Computed values

With r2SCAN+rVV10 with HSE06 band edges, we obtain for Mo on Ga's site in zinc-blende GaSb in F-43m (remark: an unsure finite-size correction) a zero phonon line (electron capture at charge +1) of 0.50 eV, a relaxation energy (electron capture at charge +1) of 0.17 eV, a mean phonon energy (electron capture at charge +1) of 16 meV, a lower bound on the Huang Rhys factor (electron capture at charge +1) of 11.1, a classical barrier to nonradiative capture (electron capture at charge +1) of 0.15 eV and an emission width at 300 K (electron capture at charge +1) of 0.23 eV.
Calculations on gas-phase LaH3 fragmenting into LaH2 and atomic hydrogen with CCSD(T)//ωB97X-D3(BJ) (remark: not checked against measurements) yield a bond dissociation energy at 0 K of 2.90 eV.
With LC-ωPBE-D3(BJ)/SMD//B3LYP-D4, we obtain for the aqueous reaction of NH3 with Ti(OH)3-NHTi(OH)3 (a model cluster for the oxidised surface of titanium nitride) that breaks the Ti–N bond (3 additional explicit H₂O, etchant at 1 mol L⁻¹, path starting with binding of the new group at the metal center) (remark: this method missed its lab check; the metal has fewer neighbors than in many solids, so may react far more easily than its film; the metal may hold too few waters; ωB97M-V's barriers on metals are below measured ones; forms with a further bridge, which can be much lower, were left out) a Gibbs energy barrier at 25 °C (largest rise from the reactants or any minimum reached first) of 48.6 kJ/mol and a log10 of the Eyring rate per bond in s⁻¹ (25 °C, 1 mol/L of etchant) of 4.3.
Calculations on B-doped 3C-SiC (F-43m) with 3.7% of the Si sites substituted (1.8×10²¹ cm⁻³) (neutral dopants in a periodic supercell, undoped r2SCAN lattice parameters, without SOC) with LAK on r2SCAN geometries (remark: not checked against measurements) yield a dopant scattering potential for holes (rms matrix element times cell volume, between states 0.83 Å⁻¹ apart and 0.26 eV from the band edge) of 15 eV Å³.
Calculations on beryllium on an indium site at an antiphase domain boundary lying on (110) in cubic InP in F-43m (laterally displaced from the ideal structure, net charge -1 e (e > 0)) with HSE06 on r2SCAN geometries (remark: not checked against measurements; the reference site may not be converged) yield a segregation energy (on the site nearest the fault plane, negative if bound) of 0.125 eV and a segregation energy (on the lowest site near the fault, negative if bound) of 0.069 eV.
With DFT-r2SCAN, we obtain for the Σ31 (651)[-111] symmetric tilt grain boundary in fcc Rh a radius of the largest interstitial hole, to the nearest nucleus of 2.08 Å.
With RPBE ΔSCF on r2SCAN+rVV10 geometries, we obtain for a surface Co atom (bonded to 9 Co, and to P of the adsorbate; 0.1 Å above the adsorbate-free surface's top heavy atom) beside reacted PH3 (split into PH2 (on Co) and H (on Co)) on bare Co(0001) (coverage 1.19 per nm²) (remark: its lab check passed, but had no case like this; other products may be lower; about the mean of a spin-split line) a core-level Co 2p3/2 binding-energy shift (relative to the substrate's own line) of -0.05 eV.
With PBE0-D3(BJ)/SMD//B3LYP-D4, we obtain for the rupture of the Si–N bond of Si(OH)3-NH2 (a molecular model of silicon nitride) by a water molecule aided by the H2PO4⁻ anion under aqueous conditions (3 added explicit waters, c(etchant) = 1 mol/L, associative path instead of the lowest path located) (remark: this method missed its lab check; ωB97M-V's Si-N barriers are far below those from measured etch rates) a Gibbs energy barrier at 25 °C (largest rise from the reactants or any minimum reached first) of 55.7 kJ/mol.
With ωB97M-V//PBE0-D3(BJ), we obtain for the gas-phase reaction Co(CO)2(NO)(NCMe) → Co(CO)(NO)(NCMe) + CO (NCMe: acetonitrile) (remark: this method missed its lab check; the functionals disagree widely; spin-contaminated) a bond dissociation enthalpy at 298 K of 101.5 kJ/mol, a Gibbs energy of reaction at 298 K and 1 bar of 52 kJ/mol, a Gibbs energy of reaction at 500 K and 1 bar of 17 kJ/mol and a Gibbs energy of reaction at 700 K and 1 bar of -17 kJ/mol.
With r2SCAN+rVV10, we obtain for P42/nmc Hf0.5Zr0.5O2 containing 6.25 cation% La, 6.25 cation% Ga and compensating vacancies on 3.12% of O sites (zero stress, one Hf14Zr14La2Ga2O62 special quasirandom structure (SQS)) (remark: not checked against measurements; the tetragonal cell is distorted, and is tetragonal only on average; the cell is held, and may deform if free) a mean optical permittivity of 4.81.
Calculations on an O atom (bonded to 2 In and 2 Zn; 3.34 Å from the defect) at an O vacancy (charge 0; the missing O was bonded to 2 In and 2 Zn; nearest metals In at 1.8 Å, In at 2.2 Å, Zn at 2.4 Å, Zn at 3.0 Å and Zn at 3.4 Å) in amorphous In-Ga-Zn-O (In:Ga:Zn = 1:1:4) with DFT-r2SCAN (remark: not checked against measurements; a learned potential made the glass; it may ionize in a larger cell; with the core hole its sign may differ) yield an initial-state O 1s binding-energy shift (relative to its element's mean in the defect-free film) of -0.05 eV and an initial-state O 1s binding-energy shift (relative to the same atom without the defect) of -0.19 eV.
Calculations on the reaction Hf(OiPr)4 → C12H27HfO4* + H* (by C-H scission; Hf(OiPr)4 = tetraisopropoxohafnium) at a full inhibitor layer of aniline (bound by aniline → C6H6N* + ½ H2; 1.9 per nm²), less one molecule per cell, on bare (0001) face of ruthenium (cell footprint 1.57 nm², gas pressure set to 10 Pa) with transition-state theory on rev-vdW-DF2//r2SCAN+rVV10 (remark: not checked against measurements; with estimated vibrations) yield a Arrhenius activation energy of the reaction from the adsorbed state (250 °C) of 0.83 eV, a log10 of the rate constant of the reaction from the adsorbed state in s⁻¹ (250 °C) of 5.1, a log10 of the reverse rate constant in s⁻¹ (250 °C) of 6.8 and a log10 of the reaction probability per collision (250 °C) of 0.0.
With TASK, we obtain for an unsaturated bond on a C atom bonded to three Si atoms, close to the interface of SiO2 on 4H-SiC(1-100) (0.4 Å from interface 1, 4H-SiC side) (remark: one site in one model; one charge is only metastable; the same calculation in HSE06 failed its lab check) a transition level above valence band of 4H-SiC (+1/0) of -0.56 eV.
Calculations on substitutional molybdenum in diamond (C) (neutral defect with 2 unpaired electrons) with DFT-PBEsol (remark: from a small supercell, whose images affect the defect strongly) yield a distance from Mo to C (the 4 nearest C) of 1.85 Å and a stretching force constant between Mo and C (the 4 nearest C) of 30.8 eV/Å².
With LAK + Landauer transport, we obtain for MoSi2 (C11b structure) with Si replaced by Cl at the (112)[1-10] STGB (solute coverage 2.44 atoms/nm²) (remark: the same calculation in r2SCAN missed its lab check on pure metals' clean boundaries; may not be converged; sensitive to the cell, as the crystal has few channels) a specific resistance added to the clean boundary's of 0.8 fΩ m², a specific resistance of 17.1 fΩ m², a mean electron reflection probability of 66.6 % and a Landauer conductance per area of 0.03886 ×10¹⁵ S/m².
With optB88-vdW on rev-vdW-DF2 geometries, we obtain for an ordered monolayer of the thiol C8H18S (R-SH → RS* + ½ H2, R = octyl) on bare Cu(111) (3.64 molecules per nm², 1 per cell) (remark: this kind of calculation missed its lab check; without the metal adatoms that real thiolates bind; such changes were mostly too negative; noisy by about 0.05 eV) a change in work function on coating of -1.05 eV.
Calculations on the etch step (*Ge)2(*GeH)Si(OH) + HF(g) → (*Ge)2(*GeH)SiF + H2O(g) (HF replacing OH) on Si0.5Ge0.5(100) with coadsorbed OH (on every dimer Si) and H (on every dimer Ge) in an alternating-side pattern along the row (Si site with initial bond lengths Si-O 1.66 Å and Si-Ge 2.39, 2.39, 2.46 Å, breaking the 1.66 Å bond, 1.22 nm² cell) with r2SCAN+rVV10 (remark: this method missed its lab check on barriers; one random arrangement of the alloy) yield an activation barrier (from the adsorbed state) of 1.13 eV, a transition-state energy (relative to the separated reactants) of 0.42 eV and a reverse barrier (from the adsorbed products) of 1.29 eV.
Calculations on the Σ35 (513)[11-2] symmetric tilt grain boundary in bcc Ta with DFT-PBEsol (remark: the same calculation in r2SCAN missed its lab check; may depend on the cell's size) yield a grain boundary energy of 1.589 J/m².
Calculations on the dissociation of SiH2N(C(CH3)(NCH(CH3)2))(CH(CH3)2)* into SiHN(C(CH3)(NCH(CH3)2))(CH(CH3)2)* and H* on the Si-terminated NiSi2(111) surface with optB88-vdW//rev-vdW-DF2 (remark: the same calculation in rev-vdW-DF2 missed its lab check) yield an activation barrier from the adsorbed reactant of 0.74 eV.
Calculations on gaseous GeF(OH)2 (name: fluorodihydroxogermanium) with B2GP-PLYP-D3(BJ)//ωB97X-D3(BJ) (remark: not checked against measurements) yield a vertical ionization energy of 9.61 eV, an adiabatic ionization energy of 8.38 eV, a vertical electron affinity of 1.93 eV, an adiabatic electron affinity of 2.85 eV and an anion vertical detachment energy of 3.67 eV.
With PBEsol ΔSCF on r2SCAN geometries, we obtain for an antimony atom occupying a silicon lattice site in orthorhombic Si2N2O in Cmc21 (charge -1, atom: N with 2 Si at 1.68 to 1.70 Å and 1 Sb at 2.07 Å, 2.1 Å from the defect) (remark: such values missed their lab check) a core-level N 1s binding-energy shift (relative to the perfect crystal) of -1.37 eV.
Calculations on the first-order saddle point on the gas-phase ligand-exchange pathway from TiBr4 + SiH2Cl2 to TiHBr3 + SiHBrCl2 (along the singlet reaction coordinate) with ωB97X-D3(BJ) yield a Ti-Br distance (breaking bond) of 2.52 Å, a Ti-Br Mayer bond order (breaking bond) of 0.70, a Si-H distance (breaking bond) of 1.60 Å, a Si-H Mayer bond order (breaking bond) of 0.47, a Ti-H distance (forming bond) of 1.76 Å and a Ti-H Mayer bond order (forming bond) of 0.45.
Calculations on dissolved Ni in Ta2C in P-3m1 (rich limits set by the pure elements or spontaneous vacancies, ignoring other compounds) with optB86b-vdW on r2SCAN geometries (remark: the same calculation in r2SCAN missed its lab check) yield an equilibrium activation energy of diffusion by Ta vacancies, from its most stable site (Ta-rich) of 7.86 eV and an equilibrium activation energy of diffusion by Ta vacancies, from its most stable site (C-rich) of 6.87 eV.
With r2SCAN+rVV10, we obtain for a 6-atom Ru cluster on the bare (001) surface of tetragonal, β-Mo2N-type W2N (most stable cluster geometry obtained, surface reaction not included) (remark: this method missed its lab check; a larger cell may hold a lower, longer shape; rests on an intact structure that is metastable against reacting with the surface; the slab's magnetism may be an artefact; the surface is metastable, as it has a lower form; the flat form isn't level) a binding energy per atom against isolated adatoms (positive if bound) of 0.19 eV, an energy to detach one atom as an isolated adatom of -0.40 eV, an energy per atom relative to the bulk metal of 0.86 eV, a binding energy per atom against free atoms (positive if bound) of 5.81 eV, an energy to split into adsorbed clusters of 4 and 2 atoms of 0.61 eV and an energy to split into adsorbed clusters of 3 and 3 atoms of 0.63 eV.
Calculations on an O atom (bonded to 1 In and 3 Ga; 3.99 Å from the defect) at interstitial H (charge -1; as H on metal; nearest metals Ga at 1.7 Å, In at 2.3 Å, Ga at 2.5 Å, Ga at 2.6 Å and Zn at 3.1 Å) in amorphous InGaZnO4 quenched at 270 K/ps with DFT-r2SCAN (remark: such values missed their lab check; a learned potential made the glass; usually not the lowest form at this charge) yield a quadrupole coupling C_Q of ¹⁷O of -1.35 MHz and a field-gradient asymmetry η of 0.72.
Calculations on the N dopant at the O site of amorphous In-Zn-O with cation ratio In:Zn = 1:1 (Fermi energy set to the CBM, with respect to ½N2 and ½O2) with HSE06 (relaxed in HSE06) (remark: a learned potential made the glass; not checked against measurements, and a related check on crystals missed) yield a standard deviation over sites of the formation energy (charge +1) of 0.41 eV and a standard deviation over sites of the formation energy (charge 0) of 0.26 eV.
Calculations on the gas-phase dissociative electron attachment e⁻ + MoOBr4 → MoBr4⁻ + O with CCSD(T)//ωB97X-D3(BJ) (remark: not checked against measurements; a large triples correction) yield a thermochemical threshold energy at 0 K of 1.81 eV.
Calculations on HCHO adsorbed on bare C54-TiSi2(001) (coverage 0.64 per nm², intact) with r2SCAN+rVV10 (remark: not checked against measurements; the thin slab distorts; the surface is metastable, as it has a lower form) yield an adsorption energy (negative if bound) of -2.58 eV.
With HISS, we obtain for interstitial silver in monoclinic HfO2 (overall spin moment 1 μB when the defect charge is 0, 0 μB when it is -1) (remark: one charge is never the lowest (negative U); the host also self-traps holes; such values missed their lab check) a vertical emission energy if radiative (hole capture at charge -1) of 3.80 eV and a vertical photoionization energy (hole release from charge 0) of 6.50 eV.
With transition-state theory on rev-vdW-DF2//r2SCAN+rVV10 (no better than guessing on published processes), we obtain for the initial uptake of tricarbonyl(trimethylenemethane)ruthenium with no inhibitor on clean TiN(100) versus NH2/NH-terminated amorphous Si3N4 (4.3 and 4.3 nm⁻², respectively) (partial pressure of the precursor: 10 Pa) (remark: this method missed its lab check on sticking probabilities; first steps on ideal surfaces, not a film's selectivity; one patch of a glass that a learned potential made; the limits are for a further step that takes 1 s or no time; the slab has a lower form; this approach missed its lab check on selectivity) a lower limit of log10 of the uptake rate on TiN(100) over that on Si3N4 (150 °C) of 3.8, a lower limit of log10 of the uptake rate on TiN(100) over that on Si3N4 (250 °C) of 0.6, a lower limit of log10 of the uptake rate on TiN(100) over that on Si3N4 (350 °C) of -1.6, a upper limit of log10 of the uptake rate on TiN(100) over that on Si3N4 (150 °C) of 13.7, a upper limit of log10 of the uptake rate on TiN(100) over that on Si3N4 (250 °C) of 12.0 and a upper limit of log10 of the uptake rate on TiN(100) over that on Si3N4 (350 °C) of 9.7.
Calculations on amorphous indium gallium zinc oxide (In:Ga:Zn = 1:2:1 in atomic ratio) with interstitial hydrogen (+1 charge, hydroxyl H on an O linked to Ga at 1.92, 1.99 Å, next O at 1.87 Å from H) with DFT-r2SCAN (remark: a learned potential made the glass; this method's wavenumbers just missed their lab check) yield a harmonic O-H stretch wavenumber of 3413 cm-1, a O-H bond length of 0.981 Å and a Bader charge of H of 0.61 e.
Calculations on the etch step (*Ge)3GeH + H2O(g) → (*Ge)2GeH(OH) + *GeH (H2O breaking the Ge-Ge back bond) on Ge(111):H (1 H per top Ge) (1.25 nm² supercell) with transition-state theory on rev-vdW-DF2//r2SCAN+rVV10 (remark: r2SCAN+rVV10 missed its lab check on barriers) yield a log10 of the rate of crossing the barrier in s⁻¹ (from the gas at 1 Torr, per free site, 25 °C) of -26.8, a log10 of the rate of crossing the barrier in s⁻¹ (from the gas at 1 Torr, per free site, 250 °C) of -14.2, a log10 of the rate of crossing the barrier in s⁻¹ (from the gas at 1 Torr, per free site, 600 °C) of -7.4 and a log10 of the rate constant of crossing the barrier in s⁻¹ (from the adsorbed state, 25 °C) of -20.5.